Calculated properties

formula, space group, functional, formation energy [eV/atom]
MgTi4S7, P-3m1, r2SCAN+rVV10, -1.53
CsLiCu2Se3, P42/mmc, r2SCAN meta-GGA, -0.74
Sr2Si5N8, Pmn21, r2SCAN meta-GGA, -1.39
Mn2W3O8, P63mc, r2SCAN+U, -1.99